Computed values

GGA-PBEsol run on Hg2ZnSTe2 (space group P3m1), Cu substituting for Hg (next to 4 Te), 1 in 8 finished: lattice parameter a = 4.291 angstrom, lattice parameter c = 10.60 angstrom, ⟨d_NN⟩ (dopant site, 4-fold coordination) = 2.523 angstrom, change in average atomic volume = -3.311 %